Simulation summary

With GFN1-xTB (tight binding), we obtain for SiGe (space group C2/c) (P = 0.5 GPa) a volume of 23.0 Å³ per atom.

Calculations on MnZn$_2$Te$_3$ (space group Cm) with PET-OMat-S (machine-learned potential) yield a bulk modulus of 41 GPa.

Calculations on W2Mo2Se7Te (space group Pm) (-0.75% biaxial strain in the (100) plane) with GFN1-xTB (tight binding) (remark: doubtful: it relaxed to a cell whose proportions differ from the given one's by over 8%) yield a hole mass (harmonic mean over directions) of 0.716 m_e, an energy relative to the unstrained cell of 1.052 meV/atom and a mean in-plane stress, positive in tension of -1.229 GPa.

With SevenNet-0 (machine-learned potential), we obtain for Sr$_2$MgPb$_2$O$_7$ (space group P-42$_1$m) a volume of 18.0 Å³ per atom.